{"formula": "CsRbLi₂HfSe₄", "sg": "P2", "xc": "GW (G0W0@PBE)", "computed bandgap energy [eV]": 4.13}